Calculations on MgAl [P2/m] (+1% uniaxial strain along [001], other dimensions held) with DFT-PBEsol yield a DOS near E<sub>F</sub> (about ±0.2 eV) of 0.454 states/eV per atom, a strain energy per atom of 0.412 meV atom⁻¹ and a uniaxial stress (tension positive) of 0.767 GPa.
With DFT-PBE, we obtain for NbTi [#221] a DOS near E<sub>F</sub> (about ±0.2 eV) of 1.955 states/eV per atom and an average band velocity magnitude at E<sub>F</sub> of 3.924 10⁵ m/s.
Calculations on Ni<sub>3</sub>Pd [#59] (FM state) with DFT-PBE yield a DOS near E<sub>F</sub> (about ±0.2 eV) of 2.027 states/eV per atom, a spin polarisation of the electronic states near the Fermi level of -83.04 % and a max. atomic spin moment m<sub>s</sub> of 0.789 μB.
With PBE+D3(BJ), we obtain for WTiS<sub>3</sub>Se [#156] (remark: doubtful) a DOS near E<sub>F</sub> (about ±0.2 eV) of 0.189 states/eV per atom.
Calculations on NbZr<sub>3</sub>Si<sub>4</sub> [#47] (with the lattice vectors of NbTi<sub>3</sub>Si<sub>4</sub>) with DFT-PBEsol yield a DOS near E<sub>F</sub> (about ±0.2 eV) of 0.488 states/eV per atom.
Calculations on CSi<sub>3</sub> [#166] with DFT-PBEsol yield a DOS near E<sub>F</sub> (about ±0.2 eV) of 0.413 states/eV per atom and an average band velocity magnitude at E<sub>F</sub> of 6.851 10⁵ m/s.
With DFT (LDA), we obtain for ScSbSeTe2 [R3m] (remark: doubtful) a DOS near E<sub>F</sub> (about ±0.2 eV) of 0.020 states/eV per atom.
With DFT-PBE, we obtain for PtNiSi2 [Pmn21] (+0.8% biaxial strain in the (100) plane) a DOS near E<sub>F</sub> (about ±0.2 eV) of 0.306 states/eV per atom, a strain energy per atom of 1.284 meV atom⁻¹ and a mean in-plane stress σ<sub>∥</sub> (positive = tensile) of 1.573 GPa.
Calculations on hexagonal close-packed silver with DFT (LDA) yield a DOS near E<sub>F</sub> (about ±0.2 eV) of 0.286 states/eV per atom and an average band velocity magnitude at E<sub>F</sub> of 12.88 10⁵ m/s.
Calculations on RuCoIrSi<sub>6</sub> [#44] with DFT-PBEsol yield a DOS near E<sub>F</sub> (about ±0.2 eV) of 0.341 states/eV per atom.
With DFT-PBE, we obtain for FeNiO2 [P4/mmm] a DOS near E<sub>F</sub> (about ±0.2 eV) of 0.934 states/eV per atom, an average band velocity magnitude at E<sub>F</sub> of 1.299 10⁵ m/s, a spin polarisation of the electronic states near the Fermi level of -93.81 % and a max. atomic spin moment m<sub>s</sub> of 3.689 μB.
With LDA+U, we obtain for InMnO3 [P63/mmc] (no spin) a DOS near E<sub>F</sub> (about ±0.2 eV) of 0.702 states/eV per atom.